Simulation summary

Nb$_5$Se$_4$ (001) surface [I4/m], 6.8 Å thick film
functional: r²SCAN
γ$_{surf}$: 1.31 J m-2

Bi$_2$Se$_2$Te [R3m]
functional: r2SCAN+D4
direction-averaged hole mass m$_h$ (harmonic mean): 0.339 m₀

AlB2-type MgB$_2$
functional: HSEsol
density of states within about 0.4 eV of the Fermi energy: 0.190 states/eV per atom

CsBi$_2$F$_7$ (100) surface [Cmmm], 3.6 Å thick film
functional: HSE
theoretical bandgap: 5.21 eV

TiIn$_2$ (100) surface [Cmmm], 6.3 Å thick film
functional: r²SCAN
average distance from each atom to its closest neighbor: 2.968 Å
film thickness measured between the outermost atomic centers: 4.818 Å
shortest interatomic distance: 2.873 Å

Ti$_3$Ge (010) surface [Cmcm], 9.1 Å thick film
functional: GGA-PBEsol
density of states within about 0.2 eV of the Fermi energy: 1.156 states/eV per atom

InCrS3, Cl substituting for S (next to 1 Cr and 2 In) in a sheet, 1 in 12
functional: r²SCAN
remark: doubtful
electron affinity (EA): 4.88 eV

Pt$_3$Zn$_2$, film with its surfaces parallel to the (0001) planes, ~11 Å thick ({111} of the parent cubic lattice), outermost Pt replaced by Rh
functional: HSE
E$_{vac}$ − E$_F$: 5.07 eV

Co$_5$Cu$_3$ [Fmm2], V$_{Co}^{0}$ defect (next to 7 Co and 5 Cu), 32-atom simulation cell, Co-rich chemical potentials
functional: GGA-PBEsol
defect formation energy: 1.61 eV

InGaSSe$_2$ [R3m]
functional: PET-OMat-S+D3(BJ) (machine-learned potential)
average volume per atom: 24.3 Å^3/atom

YScZnIn (110) surface [F$\bar{4}$3m], 7.5 Å thick film
functional: LDA
remark: doubtful: it includes the strain energy of another functional's geometry
γ$_{surf}$: 1.27 J m-2

Al7P2As5 [I-4m2], neutral Al-on-As antisite (site 2 of 3), 70-atom cell
functional: r²SCAN
total magnetization of the cell: 2 Bohr magnetons
largest atomic spin magnetic moment: 0.364 Bohr magnetons

Hf$_2$ZrNi$_2$Si$_3$ [C2/m], Ga$_{Si}$ defect (next to 1 Hf, 3 Ni, 1 Si and 4 Zr), dopant: Ga, 8.33%
functional: LDA
density of states within about 0.4 eV of the Fermi energy: 0.572 states/eV per atom

LaCoSb$_2$ [P4/nmm], V$_{La}^{0}$ defect, 32-atom supercell
functional: GGA-PBEsol
density of states within about 0.4 eV of the Fermi energy: 0.692 states/eV per atom
spin polarisation of the electronic states near the Fermi level: -5.22 %
largest atomic spin magnetic moment: 0.784 Bohr magnetons

D022 NbAl$_3$
functional: GGA-PBEsol
average volume per atom: 15.6 Å^3/atom

BaPbTiNbO6 [I4/mmm]
functional: GGA-PBEsol
E$_{form}$: -2.72 eV per atom

LaTlI, two-dimensional crystal
functional: r²SCAN
theoretical width of the largest electronic gap close to E$_F$: 0.631 eV
theoretical energy gap between occupied and unoccupied states: 0.631 eV

rock-salt NbC [Fm-3m], Na substituting for Nb, 1 in 16
functional: GGA-PBEsol
substitution energy E$_{sub}$: 4.37 eV

rhombohedral Y$_2$Fe$_{17}$N$_3$, V$_{Fe}^{0}$ defect (site 3 of 4), 44-atom supercell
functional: HSE
total magnetization of the cell: 94.7 Bohr magnetons
largest atomic spin magnetic moment: 3.232 Bohr magnetons

CrCo$_5$ [Amm2]
functional: GGA-PBEsol
remark: doubtful
lowest q = 0 optical phonon frequency ν$_{opt}$ (minus sign if imaginary): 141.8 cm⁻¹

ScZr$_2$PdCu$_2$Al$_3$ [Amm2], In$_{Pd}$ defect, 1 out of 4
functional: GGA-PBEsol
substitution energy E$_{sub}$: 2.33 eV

Mg$_3$Ga [Pmmn]
functional: GGA-PBEsol
remark: doubtful
density of states within about 0.4 eV of the Fermi energy: 0.408 states/eV per atom

Fe2Co5Ge [Pbam]
functional: GGA-PBEsol
K$_0$: 218 GPa

ordered AlP$_{0.5}$As$_{0.5}$ [C2/m]
functional: LDA
density of states within about 0.4 eV of the Fermi energy: 0.213 states/eV per atom

Mg4STe3 [Pmn21], O substituting for S, 1 in 4
functional: r²SCAN
a-axis length: 8.765 Å
unit-cell parameter b: 7.582 Å
length of lattice vector c: 7.098 Å
avg. dopant–NN distance (4 neighbors): 2.068 Å
lattice volume change on a per-atom basis: -3.753 %

Fe$_3$O$_4$ [Amm2]
functional: vdW-DF-cx
density of states within about 0.4 eV of the Fermi energy: 0.601 states/eV per atom
largest atomic spin magnetic moment: 3.657 Bohr magnetons
experimental value: Fe3O4 (Fd-3m): ordered moment 3.82 μB (single crystal, for Fe, 298 K, A (tetrahedral) site, 1.2% Ti, room temperature uncertain)

MgB2S4 [I4/m], (100) surface, 13.5 Å film
functional: GGA-PBEsol
γ$_{surf}$: 0.35 J m-2

BeCdSi$_2$P$_4$ [Ama2]
functional: r2SCAN+rVV10
density of states within about 0.4 eV of the Fermi energy: 0.112 states/eV per atom

OsGa$_2$ (001) surface [Fddd], 8.7 Å thick film
functional: r²SCAN
theoretical bandgap: 0.00 eV

KScIn$_2$Br$_6$ [R3], Cd$_{In}$ defect (site 2 of 2), 1 out of 6
functional: AM05
substitution energy E$_{sub}$: 1.15 eV

Si7C5Ge2 [Imm2], Sn substituting for Ge, 1 in 4
functional: PET-MAD-S 1.6 (machine-learned potential)
substitution energy E$_{sub}$: 1.24 eV

TiTaCo$_3$Cu [R3m], Ti$_{Ta}^{0}$ defect, 24-atom cell, μ$_i$ = μ$_i$(pure element)
functional: AM05
remark: doubtful: it includes the strain energy of another functional's geometry
defect formation energy: -0.16 eV